r2SCAN+rVV10 gives LiAg in P4/mmm, #123 (remark: doubtful: the cell and its end members may not have kept one structure) a mixing energy relative to Li and Ag in the Fm-3m structure of -145.6 meV atom⁻¹.